Calculated properties

[hybrid DFT (HSE06)] NbMoCr4 in F-43m, molybdenum-site tungsten, substituted fraction x = 1/4 (remark: doubtful: it includes the strain energy of another functional's geometry): energy of substitution = -0.18 eV
[SevenNet-0 (machine-learned potential)] CaY3Ni8 in Cm, nickel-site iron (site 3 of 4), substituted fraction x = 1/24: energy of substitution = 0.63 eV
[SevenNet-0 (machine-learned potential)] MgLaZn in P31m, Ga substituting for Zn (next to 6 La and 3 Mg), 1 in 9: energy of substitution = -0.69 eV
[DFT (r2SCAN)] FePd3 in I4/mmm, iron-site molybdenum, substituted fraction x = 1/8: energy of substitution = 0.58 eV
[hybrid DFT (HSE06)] CaNiF6 in R-3, O substituting for F, 1 in 24: energy of substitution = 3.10 eV
[DFT-PBEsol] YbCdGe in P31m, cadmium-site indium, substituted fraction x = 1/9: energy of substitution = 0.32 eV
[DFT (r2SCAN)] Ru2RhCoAl4 in R3m, Cu substituting for Ru (8-fold site), 1 in 8: energy of substitution = 0.42 eV
[DFT (r2SCAN)] MnPd9Au2 in P4/mmm, gold-site zinc, substituted fraction x = 1/4: energy of substitution = -1.02 eV
[DFT-PBEsol] InB4P5 in Imm2, Cd substituting for In, 1 in 5 (remark: doubtful: it relaxed to a cell whose proportions differ from the given one's by over 8%): energy of substitution = -0.64 eV
[PET-OMat-S (machine-learned potential)] YPt2Ge in Pnma, germanium-site aluminum, substituted fraction x = 1/8: energy of substitution = -0.62 eV
[DFT (r2SCAN)] MgMo2Si2 in P4/mbm, molybdenum-site tungsten, substituted fraction x = 1/12: energy of substitution = 0.68 eV
[DFT (r2SCAN)] HfSn2PtSe8, tin-site gallium (site 2 of 2) in a sheet, substituted fraction x = 1/6: energy of substitution = 0.52 eV
[DFT (LDA)] ordered GaSe0.5S0.5 in R3m, sulfur-site phosphorus, substituted fraction x = 1/7 (remark: doubtful: it includes the strain energy of another functional's geometry): energy of substitution = 1.65 eV
[r2SCAN+D3(BJ)] CuC4NH3I in P-1, copper-site gold, substituted fraction x = 1/4: energy of substitution = 0.75 eV
[DFT (r2SCAN)] Ag5Al2 in P-1, aluminum-site gallium, substituted fraction x = 1/8: energy of substitution = 0.21 eV
[r2SCAN+D3(BJ)] Ga5Al2PAs6 in I-4m2, Sb substituting for As (site 2 of 3), 1 in 12: energy of substitution = 0.73 eV
[OFR2] Ca2Pd2Cu in C2/m, palladium-site platinum, substituted fraction x = 1/12 (remark: doubtful: it includes the strain energy of another functional's geometry): energy of substitution = -0.58 eV
[hybrid DFT (HSE06)] SbTeSe in C2/m, Ge substituting for Sb, 1 in 12: energy of substitution = 0.75 eV
[hybrid DFT (HSE06)] sodalite-type Ca4Al6O13, aluminum-site titanium, substituted fraction x = 1/12 (remark: doubtful: it includes the strain energy of another functional's geometry): energy of substitution = 1.20 eV
[DFT (r2SCAN)] Sr2MgIr4Ge3 in P-4m2, Li substituting for Mg, 1 in 4: energy of substitution = 0.27 eV
[DFT (r2SCAN)] trirutile Ta2VO6, tantalum-site rhenium, substituted fraction x = 1/8 (remark: not the ground state; doubtful: the run may have ended in a false, metastable or unconverged electronic or spin state): energy of substitution = 5.08 eV
[DFT (LDA)] ordered InAs0.875Sb0.125 in R3, arsenic-site selenium (site 2 of 3), substituted fraction x = 1/14 (remark: doubtful: it includes the strain energy of another functional's geometry): energy of substitution = -0.23 eV
[PET-OMat-S (machine-learned potential)] permingeatite (Cu3SbSe4), antimony-site manganese, substituted fraction x = 1/4: energy of substitution = -0.42 eV
[hybrid DFT (HSE06)] ScAlO3 perovskite in Pnma, aluminum-site molybdenum, substituted fraction x = 1/8: energy of substitution = 4.72 eV